According to HSE06, reidite-type HfSiO$_4$ has a calculated least direct gap of 6.89 eV.